Calculated properties

## Ba4AlFeNb2O12 [Amm2]
vdW-DF-cx results
net magnetization: 0.2 μ_B/atom